DFT results

PBEsol gives Cu2MgSiS2Te2 (No. 42) (remark: doubtful) a ⟨ε∞⟩ of 9.169 and a directionally averaged long-wavelength refractive index of 3.028.
PBEsol predicts that KIn2Br3 (No. 71) has a ⟨ε∞⟩ of 5.042 and a directionally averaged long-wavelength refractive index of 2.245.
r2SCAN+D3(BJ)-ATM predicts that strontium nitride fluoride (No. 227) has a ⟨ε∞⟩ of 4.291, a directionally averaged long-wavelength refractive index of 2.071 and a double refraction (ne − no) of 0.000.
r2SCAN predicts that zinc telluride has a ⟨ε∞⟩ of 7.850, a directionally averaged long-wavelength refractive index of 2.802 and a double refraction (ne − no) of 0.000. Experimentally, ZnTe (F-43m) has an electronic permittivity of 7.28 (300 K) and a refractive index of 3.1 (300 K, near the band gap, on its long-wavelength side).
PBEsol predicts that RbO2Cl (Cmcm) (on the lattice of CsO2Cl) has a ⟨ε∞⟩ of 2.385 and a directionally averaged long-wavelength refractive index of 1.544.
r2SCAN gives CsNaCdO2 (No. 12) a ⟨ε∞⟩ of 3.721 and a directionally averaged long-wavelength refractive index of 1.929.
r2SCAN predicts that SrZn2Cl4F2 (C2/m) has a ⟨ε∞⟩ of 2.822 and a directionally averaged long-wavelength refractive index of 1.680.
PBEsol gives Ba2LaTaS6 (No. 148) (remark: doubtful) a ⟨ε∞⟩ of 8.729 and a directionally averaged long-wavelength refractive index of 2.954.
r2SCAN gives RaSnO3 (No. 221) (remark: doubtful: two programs disagree under PBEsol) a ⟨ε∞⟩ of 4.669 and a directionally averaged long-wavelength refractive index of 2.161.
PBEsol gives In4S2Te3Se (P1) (remark: doubtful) a ⟨ε∞⟩ of 9.145 and a directionally averaged long-wavelength refractive index of 3.024.
r2SCAN predicts that MgZnCd2Te4 (No. 6) has a ⟨ε∞⟩ of 6.754 and a directionally averaged long-wavelength refractive index of 2.599.
PBEsol gives Rb2CsIrCl6 (No. 87) a ⟨ε∞⟩ of 3.057, a directionally averaged long-wavelength refractive index of 1.748 and a double refraction (ne − no) of 0.010.
HLE16 predicts that Hf3SnO8 (No. 3) has a ⟨ε∞⟩ of 4.272 and a directionally averaged long-wavelength refractive index of 2.067.
PBEsol gives BeInAlS4 (No. 82) a ⟨ε∞⟩ of 5.749, a directionally averaged long-wavelength refractive index of 2.398 and a double refraction (ne − no) of -0.032.
r2SCAN predicts that PbCd3Se3S (No. 8) has a ⟨ε∞⟩ of 6.424 and a directionally averaged long-wavelength refractive index of 2.535.
r2SCAN+D3(BJ)-ATM predicts that YScGeO5 (No. 15) has a ⟨ε∞⟩ of 3.793 and a directionally averaged long-wavelength refractive index of 1.948.
r2SCAN+D3(BJ)-ATM gives ordered Ga0.4Sc0.6N (No. 160) a ⟨ε∞⟩ of 6.152, a directionally averaged long-wavelength refractive index of 2.480 and a double refraction (ne − no) of -0.066.
r2SCAN gives AgInGeTe2S2 (No. 5) a ⟨ε∞⟩ of 7.519 and a directionally averaged long-wavelength refractive index of 2.742.
EV93 predicts that Ruddlesden-Popper Ba2ZrO4 (No. 139) (-1.5% (001) biaxial strain) has a ⟨ε∞⟩ of 4.364, a directionally averaged long-wavelength refractive index of 2.089 and a double refraction (ne − no) of 0.020.
AM05 gives TeSeO4 (C2221) a ⟨ε∞⟩ of 5.293 and a directionally averaged long-wavelength refractive index of 2.301.
PBEsol predicts that ScYSe3 (No. 11) (remark: doubtful) has a ⟨ε∞⟩ of 8.611 and a directionally averaged long-wavelength refractive index of 2.934.
r2SCAN+D4 predicts that ordered Cd0.2Mg0.8O (No. 119) (strained +2.25% in shear between [001] and [100]) has a ⟨ε∞⟩ of 3.245 and a directionally averaged long-wavelength refractive index of 1.802.
r2SCAN gives CaMg2CdO4 (No. 65) (+3% (001) biaxial strain) a ⟨ε∞⟩ of 3.747 and a directionally averaged long-wavelength refractive index of 1.936.
r2SCAN gives K3Ag3As2 (No. 166) a ⟨ε∞⟩ of 7.243 and a directionally averaged long-wavelength refractive index of 2.691.